DFT results

Na2Mg2SbAs (space group P4mm), 1 + 1 superlattice
functional: DFT-LDA
electron effective mass: 0.12 m0

RbNa2SbSeS3 (space group Cm)
functional: r2SCAN meta-GGA
electron effective mass: 0.96 m0

HgCd3Se2Te2 (space group Cmm2)
functional: r2SCAN meta-GGA
electron effective mass: 0.05 m0

Ca2CN2F2 (space group P-3m1)
functional: r2SCAN meta-GGA
electron effective mass: 0.64 m0

NaAuPbSe2 (space group P2/c)
functional: DFT (PBEsol)
electron effective mass: 0.27 m0

Ra2MgF6 (space group I4/mmm)
functional: rSCAN
electron effective mass: 0.42 m0

In2Ga3P3Se3 (space group Pmm2)
functional: r2SCAN meta-GGA
electron effective mass: 0.14 m0

Ag3NO3S (space group R3c)
functional: DFT (PBEsol)
electron effective mass: 0.69 m0

Na3Cu2AuC6 (space group C2/m)
functional: DFT (PBEsol)
electron effective mass: 0.30 m0

Cd4HgS4Te (space group Imm2)
functional: DFT (PBEsol)
remark: doubtful: the gap is so narrow that the bands may be inverted
electron effective mass: 0.05 m0

ZnAg2SiS4 (space group Pmn21)
functional: DFT (PBEsol)
electron effective mass: 0.19 m0

Cs2Rb6Te3Se (space group Fmm2)
functional: N12
electron effective mass: 0.32 m0

CdGaSbTe (space group R3m)
functional: r2SCAN meta-GGA
remark: doubtful: the gap is so narrow that the bands may be inverted
electron effective mass: 0.02 m0

CdZn3STe3 (space group Amm2)
functional: HSE06 hybrid DFT
electron effective mass: 0.15 m0

BaCaAg2P2 (space group P-3m1)
functional: HISS
electron effective mass: 0.57 m0

BiFeB2O6 (space group R-3)
functional: r2SCAN+rVV10
remark: not the ground state
electron effective mass: 2.15 m0

Cd2HgMgS4 (space group Pmm2)
functional: DFT (PBEsol)
electron effective mass: 0.13 m0

Tl2BaCd2O4 (space group C2/m)
functional: r2SCAN meta-GGA
electron effective mass: 0.44 m0

ZrRuFeGe (space group F-43m)
functional: r2SCAN meta-GGA
remark: doubtful
electron effective mass: 0.80 m0

Cs2AgRhCl6 (space group P-3m1)
functional: HSE06 hybrid DFT
electron effective mass: 1.52 m0

ScAl3Ga2N6 (space group P3m1)
functional: DFT (PBEsol)
electron effective mass: 1.01 m0

Ga3BP4 (space group R3m)
functional: DFT (PBEsol)
electron effective mass: 0.25 m0

Ba2HfPtO6 (space group Fm-3m)
functional: DFT (PBEsol)
remark: doubtful
electron effective mass: 0.46 m0

Sc2HfZrN2O4 (space group C2)
functional: MS1
electron effective mass: 0.61 m0

Cs2KRbAu2P2 (space group Pm)
functional: r2SCAN meta-GGA
remark: doubtful
electron effective mass: 0.53 m0

Al4GeO8 (space group C2/m)
functional: r2SCAN+D3(BJ)-ATM
electron effective mass: 0.43 m0

Y4SeS5 (space group P-1)
functional: r2SCAN meta-GGA
remark: doubtful
electron effective mass: 0.61 m0

Ca2GaIO6 (space group R3)
functional: DFT (PBEsol)
electron effective mass: 0.85 m0

Pb4SnS3TeSe (space group Imm2)
functional: HSE06 hybrid DFT
electron effective mass: 0.16 m0

Cs3SeO4F (space group P-43m)
functional: HLE16
electron effective mass: 1.77 m0

Ga2Te2Se (space group I41md)
functional: r2SCAN meta-GGA
electron effective mass: 0.42 m0

K2Na2ZrSe4 (space group C2/m)
functional: r2SCAN meta-GGA
remark: doubtful
electron effective mass: 0.68 m0